Formula & Symmetry & Case & Method & Remark & Result & experiment \\
\hline
triclinic SbTeSe₃ & P1̄, #2 & - & r²SCAN+rVV10 & - & ρ_calc 5.15 g cm⁻³; formation energy with respect to competing phases 69 meV atom⁻¹; cohesive energy Ec 2.76 eV atom⁻¹ & - \\
orthorhombic praseodymium thorium sulfide Pr₂ThS₅ & Pnma, #62 & - & a photodiode's simulation (drift-diffusion, with HSE06's gap and AMSET on r²SCAN's bands) & - & photodiode cut-off frequency 11.91 GHz; bandwidth-efficiency product 3.12 GHz; saturation current density J_sat 4552.2 A/cm²; QE at 470 nm 26 % & - \\
cubic La₃Ga₅O₁₂ (lanthanum gallium garnet) & Ia3̄d, #230 & (110)-oriented surface & r2SCAN & may be polar & E_surf 1.56 J m⁻² & - \\
tetragonal Cu₃SbTe₄ & I4̄2m, #121 & - & r2SCAN & without scattering by electrons; metallic, and in good metals electrons carry most of the heat; the lattice part leaves out scattering by electrons, so may be too high & lattice thermal conductivity along the a axis at 300 K from the Boltzmann transport equation with r2SCAN 6.33 W/(m K); b-axis lattice thermal conductivity at 300 K from the Boltzmann transport equation with r2SCAN 6.33 W/(m K); lattice thermal conductivity κL in the c direction at 300 K from the phonon BTE with the r2SCAN functional 5.13 W/(m K); lattice contribution to the thermal conductivity at 300 K (directional average, single isotope per element, r2SCAN + BTE) 6.01 W/(m K); lattice contribution to the thermal conductivity at 300 K, maximized over direction (Boltzmann equation, r2SCAN functional) 6.33 W/(m K) & Cu3SbTe4 (phase not stated): thermal conductivity = 5 W/(m K) (300 K) \\